Computed values

According to HSE, the Fe(In) defect in zinc-blende InP (charge -1, spin 2, about D2d symmetry, nucleus: Fe with 4 P at 2.43 Å, part of the defect and with the most spin) has a spin density integrated over the atom's Voronoi cell of 3.669 electrons, a PAW-sphere s spin population of the atom of 0.028 electrons, a p contribution to the site's PAW-sphere spin magnetisation of 0.053 electrons and a d-orbital spin population in the atom's PAW sphere of 3.414 electrons.

According to DD-PBE0 on HSE06 geometries, W(Hf)-S(O) in monoclinic HfO2 (charge 0, spin 1, on the O site with 3 Hf at a mean 2.08 Å, about C1 symmetry, nucleus: Hf with 7 O at 2.04 to 2.26 Å, 3.35 Å from the atom with the most spin) has a spin density integrated over the atom's Voronoi cell of 0.005 electrons.

According to HSE, V(Ge)-As(Ge) in diamond-cubic Ge (at the measured lattice, charge -2, spin 1/2, about Cs symmetry, nucleus: Ge with 4 Ge at 2.45 to 2.49 Å, 4.32 Å from the atom with the most spin, mean of 2 alike) (remark: probably depends on the cell's size; sensitive to the k-mesh) has a spin density integrated over the atom's Voronoi cell of 0.036 electrons, a PAW-sphere s spin population of the atom of 0.003 electrons, a p contribution to the site's PAW-sphere spin magnetisation of 0.019 electrons and a d-orbital spin population in the atom's PAW sphere of 0.001 electrons.

According to DD-PBE0 on HSE06 geometries, N(O)-Cl(O) in baddeleyite (ZrO2) (charge -1, spin 1/2, on the O site with 4 Zr at a mean 2.21 Å and the O site with 3 Zr at a mean 2.09 Å, about C1 symmetry, nucleus: Zr with 7 O at 2.04 to 2.31 Å, 3.27 Å from the atom with the most spin) has a spin density integrated over the atom's Voronoi cell of 0.021 electrons.

At the PBEsol on HSE06 geometries level, P on Si's site next to Zr on Si's site in α-quartz SiO2 (P3221) (charge 0, spin 1/2, about C1 symmetry, nucleus: Si with 4 O at 1.60 to 1.63 Å, 3.0 Å from the atom with the most spin) (remark: this charge is never the stable one) shows a spin density integrated over the atom's Voronoi cell of 0.005 electrons.

According to DD-PBE0 on HSE06 geometries, V(Hf)-P(Si) in zircon-type HfSiO4 (charge 0, spin 1/2, about C1 symmetry, nucleus: Hf with 8 O at 2.10 to 2.27 Å, 4.55 Å from the atom with the most spin) (remark: this charge is never the stable one) has a spin density integrated over the atom's Voronoi cell of -0.001 electrons.

At the r2SCAN on HSE06 geometries level, the Li(C) defect in cubic diamond (C) (charge 0, spin 3/2, about C3v symmetry, nucleus: C with 4 C at 1.48 to 1.55 Å, 1.48 Å from the atom with the most spin, mean of 3 alike) shows a spin density integrated over the atom's Voronoi cell of 0.005 electrons.

According to HSE, La(Hf)-Al(Zr) in ordered Hf0.5Zr0.5O2 (Pc) (polar orthorhombic phase, Hf and Zr in alternate (001) planes, charge -1, spin 1/2, about C1 symmetry, nucleus: Hf with 7 O at 2.05 to 2.27 Å, 2.11 Å from the atom with the most spin) (remark: this charge is never the stable one) has a spin density integrated over the atom's Voronoi cell of -0.017 electrons, a PAW-sphere s spin population of the atom of -0.001 electrons, a p contribution to the site's PAW-sphere spin magnetisation of -0.001 electrons and a d-orbital spin population in the atom's PAW sphere of -0.017 electrons.

According to DD-PBE0 on HSE06 geometries, Au(Si)-Al(Si) in Si-I (charge 0, spin 1, about C3v symmetry, nucleus: Si with 4 Si at 2.35 to 2.36 Å, 7.73 Å from the atom with the most spin, mean of 6 alike) (remark: the ground state is unsure) has a spin density integrated over the atom's Voronoi cell of 0.013 electrons.

According to DD-PBE0 on HSE06 geometries, a Cu-for-B substitution in c-BN (charge +1, spin 3/2, about Td symmetry, nucleus: Cu with 4 N at 1.80 Å, part of the defect and with the most spin) has a spin density integrated over the atom's Voronoi cell of 0.841 electrons.

At the r2SCAN on HSE06 geometries level, the Be(C) defect in 4H-SiC (4H polytype, charge +3, spin 1/2, on the quasi-cubic site of C, about C1 symmetry, nucleus: C with 1 Be at 1.83 Å and 4 Si at 1.89 to 1.95 Å, 4.94 Å from the atom with the most spin) shows a spin density integrated over the atom's Voronoi cell of 0.069 electrons.

At the PBEsol on HSE06 geometries level, the Na(Ga) defect in zinc-blende GaAs (F-43m) (charge -1, spin 1/2, about C3v symmetry, nucleus: Ga with 4 As at 2.45 to 2.46 Å, 4.2 Å from the atom with the most spin, mean of 3 alike) shows a spin density integrated over the atom's Voronoi cell of 0.000 electrons.

According to DD-PBE0 on HSE06 geometries, the W(Ga) defect in InGaZnO4 (P2/m) (Ga and Zn ordered in rows, charge +1, spin 1, about Cs symmetry, nucleus: W with 5 O at 1.88 to 2.14 Å, part of the defect and with the most spin) has a spin density integrated over the atom's Voronoi cell of 1.483 electrons.

At the DD-PBE0 on HSE06 geometries level, the Mo(Ga) defect in β-Ga2O3 (C2/m) (charge 0, spin 3/2, on the Ga site with 6 O at a mean 2.00 Å, about Cs symmetry, nucleus: Mo with 6 O at 2.06 to 2.13 Å, part of the defect and with the most spin) shows a spin density integrated over the atom's Voronoi cell of 2.457 electrons.

According to DD-PBE0 on HSE06 geometries, Au on Ga's site in zinc-blende GaP (F-43m) (charge +1, spin 3/2, about Td symmetry, nucleus: Ga with 4 P at 2.36 Å, 6.67 Å from the atom with the most spin, mean of 12 alike) (remark: the ground state is unsure) has a spin density integrated over the atom's Voronoi cell of -0.001 electrons.

According to HSE, the In(Sn) defect in rutile SnO2 (P4_2/mnm) (charge 0, spin 1/2, about Cs symmetry, nucleus: Sn with 6 O at 2.01 to 2.17 Å, 2.17 Å from the atom with the most spin) has a spin density integrated over the atom's Voronoi cell of -0.006 electrons, a PAW-sphere s spin population of the atom of -0.003 electrons, a p contribution to the site's PAW-sphere spin magnetisation of -0.006 electrons, a d-orbital spin population in the atom's PAW sphere of -0.003 electrons and a N_f↑ − N_f↓ in the atom's PAW sphere of 0.001 electrons.

According to HSE, O(i)-Zr(Y) in cubic Y2O3 (charge 0, spin 1/2, on the Y site with 6 O at a mean 2.28 Å, about C1 symmetry, nucleus: Zr with 7 O at 2.12 to 2.25 Å, part of the defect, 2.12 Å from the atom with the most spin) (remark: this charge is never the stable one) has a spin density integrated over the atom's Voronoi cell of -0.017 electrons, a PAW-sphere s spin population of the atom of -0.003 electrons, a p contribution to the site's PAW-sphere spin magnetisation of -0.001 electrons and a d-orbital spin population in the atom's PAW sphere of -0.012 electrons.

At the HSE level, the N(O) defect in zircon-type ZrSiO4 (charge +2, spin 1/2, about C1 symmetry, nucleus: Si with 3 O at 1.59 to 1.60 Å and 1 N at 1.83 Å, 1.83 Å from the atom with the most spin) (remark: a lower, rearranged state exists) shows a spin density integrated over the atom's Voronoi cell of 0.000 electrons, a PAW-sphere s spin population of the atom of -0.003 electrons, a p contribution to the site's PAW-sphere spin magnetisation of -0.007 electrons and a d-orbital spin population in the atom's PAW sphere of 0.002 electrons.

According to PBEsol on HSE06 geometries, V(La)-N(O) in hexagonal La2O3 (P-3m1) (charge -3, spin 1/2, on the O site with 6 La at a mean 2.73 Å, about C1 symmetry, nucleus: La with 6 O at 2.37 to 2.78 Å and 1 N at 2.42 Å, 2.42 Å from the atom with the most spin) has a spin density integrated over the atom's Voronoi cell of 0.064 electrons.

At the HSE level, the Ta(Al) defect in w-AlN (charge -1, spin 3/2, about Cs symmetry, nucleus: Al with 4 N at 1.85 to 1.91 Å, 5.25 Å from the atom with the most spin) (remark: sensitive to the k-mesh) shows a spin density integrated over the atom's Voronoi cell of 0.014 electrons, a PAW-sphere s spin population of the atom of 0.005 electrons, a p contribution to the site's PAW-sphere spin magnetisation of 0.004 electrons and a d-orbital spin population in the atom's PAW sphere of 0.001 electrons.

According to DD-PBE0 on HSE06 geometries, the Nb(Al) defect in sapphire (Al2O3) (charge 0, spin 1, about C3 symmetry, nucleus: Al with 6 O at 1.84 to 1.98 Å, 3.57 Å from the atom with the most spin, mean of 3 alike) has a spin density integrated over the atom's Voronoi cell of 0.003 electrons.

At the PBEsol on HSE06 geometries level, Mg(Si)-C(Si) in beta-Si3N4 (charge -1, spin 1/2, about C1 symmetry, nucleus: Si with 4 N at 1.68 to 1.75 Å, 3.24 Å from the atom with the most spin) shows a spin density integrated over the atom's Voronoi cell of 0.008 electrons.